Simulation summary

Q: What does r²SCAN give for Li<sub>2</sub>ZnSnS<sub>4</sub> [Pc]?
A: The heat of formation is -1.05 eV/atom.

Task: estimate the r²SCAN+rVV10 result for Ni<sub>5</sub>Si [Cmmm].
Answer: heat of formation -0.27 eV/atom

Q: What does r²SCAN+rVV10 give for zinc-blende AlP [F-43m]?
A: The heat of formation is -0.73 eV/atom.
Experimentally, AlP (F-43m) has a formation enthalpy of -39.8 kcal/mol, or -0.863 eV/atom (298 K).

Task: estimate the HSE06 result for CuInSeS [I2<sub>1</sub>2<sub>1</sub>2<sub>1</sub>].
Answer: heat of formation -0.61 eV/atom

Q: What does r²SCAN+U give for Ti<sub>2</sub>GeO<sub>6</sub> [Ibam]?
A: The heat of formation is -2.71 eV/atom.

Task: estimate the r²SCAN result for AgCr5S8 [P21/m].
Answer: heat of formation -0.94 eV/atom

Task: estimate the r²SCAN+rVV10 result for CaCdTe<sub>2</sub> [I-42d].
Answer: heat of formation -1.03 eV/atom

Q: What does r²SCAN give for CuZn<sub>2</sub>AlTe<sub>4</sub> [I-42m]?
A: The heat of formation is -0.50 eV/atom.

Q: What does r²SCAN give for SrAu3Ge [P4/nmm]?
A: The heat of formation is -0.56 eV/atom.

Q: What does r²SCAN+U give for SrLaFeO<sub>4</sub> [I4mm]?
A: The heat of formation is -2.92 eV/atom.

Q: What does r²SCAN give for TaVGa [Imma]?
A: The heat of formation is -0.28 eV/atom.

Q: What does r²SCAN give for Ta<sub>2</sub>MnAl<sub>3</sub> [Cmcm]?
A: The heat of formation is -0.37 eV/atom.

Q: What does r²SCAN give for Mo4N3 [P63/mmc]?
A: The heat of formation is -0.43 eV/atom.

Task: estimate the r²SCAN result for Fe<sub>6</sub>CoAl [P4/mmm].
Answer: heat of formation -0.14 eV/atom

Q: What does r²SCAN+rVV10 give for LiAu<sub>2</sub>Bi [Cmcm]?
A: The heat of formation is -0.26 eV/atom.

Q: What does r²SCAN+rVV10 give for Ta<sub>2</sub>NbTe<sub>6</sub> [C2/m]?
A: The heat of formation is -0.47 eV/atom.

Task: estimate the r²SCAN result for ScAsO<sub>3</sub> [R3c].
Answer: heat of formation -2.31 eV/atom

Task: estimate the r²SCAN result for GdZnIn [P6<sub>3</sub>/mmc].
Answer: heat of formation -0.53 eV/atom

Q: What does r²SCAN give for TiMoB [Cmcm]?
A: The heat of formation is -0.63 eV/atom.

Task: estimate the r²SCAN result for GaAl<sub>3</sub>As<sub>4</sub> [P-43m].
Answer: heat of formation -0.58 eV/atom

Task: estimate the r²SCAN result for Ir<sub>4</sub>CuGa<sub>3</sub> [I4/mmm].
Answer: heat of formation -0.35 eV/atom

Q: What does r²SCAN give for LiMnGe [F-43m]?
A: The heat of formation is -0.18 eV/atom.

Task: estimate the r²SCAN+rVV10 result for RbBiS<sub>2</sub> [R-3m].
Answer: heat of formation -0.93 eV/atom

Q: What does r²SCAN+rVV10 give for CaMg [Pm-3m]?
A: The heat of formation is -0.08 eV/atom.

Task: estimate the r²SCAN result for Ti<sub>3</sub>S [I-4].
Answer: heat of formation -0.89 eV/atom

Q: What does r²SCAN give for BaMg<sub>3</sub>TiN<sub>4</sub> [P-1]?
A: The heat of formation is -1.19 eV/atom.

Q: What does r²SCAN+U give for Cs<sub>4</sub>Ni<sub>3</sub>F<sub>10</sub> [Cmce]?
A: The heat of formation is -2.67 eV/atom.

Q: What does r²SCAN give for La<sub>2</sub>Co<sub>2</sub>Rh<sub>3</sub>B<sub>4</sub> [Fmmm]?
A: The heat of formation is -0.61 eV/atom.

Task: estimate the HSE06 result for wurtz-stannite Cu<sub>2</sub>CdSiS<sub>4</sub>.
Answer: heat of formation -0.66 eV/atom

Task: estimate the r²SCAN+D4 result for MoBr<sub>2</sub>Cl<sub>2</sub> [Immm].
Answer: heat of formation -0.88 eV/atom

Q: What does r²SCAN give for Sc3Ni4Ge4 [Immm]?
A: The heat of formation is -0.77 eV/atom.

Task: estimate the r²SCAN+rVV10 result for Mg<sub>6</sub>Ge<sub>2</sub>Si [Immm].
Answer: heat of formation -0.30 eV/atom